Simulation summary

crystal & case & theory & remark & nuclear quadrupole coupling constant C_Q of ¹⁷O [MHz] & asymmetry parameter of the nuclear quadrupole interaction \\
\hline
InGaZnO$_{4}$ in a low-density amorphous state at 4.75 g/cm³ & O atom (bonded to 1 In, 1 Ga and 1 Zn; 3.06 Å from the defect) at an O vacancy holding one H (charge +1; as H on metal; the missing O was bonded to 2 In and 1 Zn; nearest metals In at 2.1 Å, Zn at 2.5 Å, In at 2.6 Å, Zn at 2.9 Å and Zn at 3.7 Å) & r2SCAN meta-GGA & such values missed their lab check; a learned potential made the glass & 5.60 & 0.14 \\